First-principles data

| formula | symmetry | theory | remark | calculated minimum vertical band gap [eV] |
|---|---|---|---|---|
| triclinic La₃In₃Se₂S₄ | #1 | GW (G0W0 from r2SCAN) | - | 1.894 |
| monoclinic ordered Sn₀.₅Ge₀.₅As₂Te₄ | #12 | rev-vdW-DF2 | doubtful: the gap is so narrow that the bands may be crossed or inverted | 0.208 |